Calculated properties

At the DFT-r2SCAN level, an O atom (bonded to 1 In and 3 Zn; 3.15 Å from the defect) at an O vacancy (charge +2; the missing O was bonded to 3 In; nearest metals In at 2.1 Å, In at 2.2 Å, In at 2.2 Å, Zn at 3.0 Å and In at 3.2 Å) in amorphous InGaZnO4 (remark: not checked against measurements; a learned potential made the glass; without the cell's charged background, about 0.2 eV higher per unit of positive charge; with the core hole its sign may differ) shows an O 1s XPS binding energy shift (initial-state approximation) referenced to the mean of all O sites in the defect-free film of 0.25 eV and an O 1s BE shift (initial state only, same atom, defective minus pristine) of 0.05 eV.